Task: estimate the r2SCAN+rVV10 result for a C atom (in C4H11O2Si; bonded to 3 H and O) of the adsorbed product of the step O-Si(nPr)(OMe)2* + H2O → O-Si(nPr)(OH)(OMe)* + MeOH (earlier: Si(nPr)(OMe)3 binds at O-H and loses OMe as MeOH) on am-SiO2 with a surface OH concentration of 4.1 per nm² (coverage 0.69 × 10¹⁴ cm⁻²) (remark: one small patch, and a learned potential made the glass; the surface is metastable, as it has a lower form; the product may have lower forms).
Answer: bonded C–H distance 1.09 angstrom, bonded C–O distance 1.42 angstrom and z coordinate relative to the highest non-hydrogen atom of the slab without adsorbate 2.5 angstrom